Calculated properties

aminated monoclinic HfO2(001) with 3.8 × 10¹⁴ cm⁻² bridging NH2 and 3.8 × 10¹⁴ cm⁻² bridging OH, inhibitor layer of butanethiol (bound by BuSH + NH2* → C4H9S* + NH3), supercell area 1.06 nm², surface density 0.9 molecules per nm²
functional: r2SCAN+rVV10
remark: the slab has a lower form
mean length of the S-Hf bonds to the surface: 2.72 Å
mean Bader charge of a molecule's largest adsorbed fragment: -0.60 e
change in the cell's dipole moment from the uninhibited surface (positive if its positive end points outward): -0.20 e Å